Calculated properties

We ran a mean-field microkinetic model on r2SCAN+rVV10//rev-vdW-DF2 (worse than guessing on published processes) on the thermal ALD process for CoSi2 with CoCl2 as the first precursor and SiH2I2 as the second reactant on Si-terminated CoSi2(111) (doses: 10 Pa for 2 s then 100 Pa for 10 s, with 5 s purges) (remark: this model missed its lab check; growth from the precursor alone may be false; some by-products' volatility is assumed; saturation is unsure, as dense layers rebuild the surface; self-limited growth, off the film's composition) and found that its net Co atom uptake per ALD cycle at 400 °C is 1.2 atoms/nm² and its net Si atom uptake per ALD cycle at 400 °C is 0.046 atoms/nm².
When thermal ALD of CoSi on Co/Si-terminated CoSi(100) from Co(Me-amd)2, then SiHCl3, then H2 (doses: 10 Pa for 2 s then 100 Pa for 10 s then 100 Pa for 10 s, with 5 s purges, Me-amd: N,N'-dimethylacetamidinate) is calculated with a mean-field microkinetic model on optB88-vdW//rev-vdW-DF2 (worse than guessing on published processes) (remark: this model missed its lab check; growth from the precursor alone may be false; the precursor already loosens a ligand as it lands; the model has no sink for the precursor's carbon, so any that stays limits growth; unlimited, CVD-like growth from an endless supply of gas, off the film's composition, with solid C favoured), the net Co atom uptake per ALD cycle at 400 °C is 38000 atoms/nm² and the net Si atom uptake per ALD cycle at 400 °C is 0.00 atoms/nm².
We ran a mean-field microkinetic model on optB88-vdW//rev-vdW-DF2 (worse than guessing on published processes) on thermal-mode ALD Co on Co(0001) (precursor: Co(CO)3(NO), co-reactant: H2) (doses: 10 Pa for 2 s then 100 Pa for 10 s, with 5 s purges) (remark: this model missed its lab check; the model has no sink for the precursor's carbon, so any that stays limits growth; unlimited, CVD-like growth from an endless supply of gas, with solid CoN (which is unstable to its elements at 300 °C, and so stands for an impure film) favoured; the precursor alone deposits more if its residues can form a compound) and found that its net Co atom uptake per ALD cycle at 400 °C is 1200 atoms/nm².